Simulation summary

Calculations on 4H-SiC(11-20), clean before adsorbing 3.7 F nm⁻² (surface unit cell of 1.07 nm²) with r2SCAN+rVV10 (remark: from a provisional projection) yield a baseline mean ICOHP per surviving Si–C back bond, prior to modification, surface Si that goes on to bond 1 added F of -8.46 eV and a post-modification mean ICOHP of surviving back bonds to C at surface Si bonded to 1 added F of -7.66 eV.